First-principles data

| compound | case | method | remark | average length of the C–W bonds anchoring the molecules to the surface [Å] | mean Bader charge of the largest adsorbed fragment of a molecule [e] | shift in the slab cell's dipole moment on inhibitor coverage, relative to the uninhibited surface (positive end towards vacuum counted as positive) [e Å] |
|---|---|---|---|---|---|---|
| bare W(110) | full inhibitor layer of butanethiol (bound by BuSH → C4H9* + S* + ½ H2), 1.48 nm² cell, 2.7 molecules per nm² | r²SCAN+rVV10 | the first product reacted further; this form may be reached only by further steps | 2.43 | -0.54 | 1.30 |